- BeHg2STe2 (Imm2, No. 44): SevenNet-0 (machine-learned potential) (remark: doubtful: it relaxed to a cell whose proportions differ from the given one's by over 8%) atomic volume 27.9 Å3/atom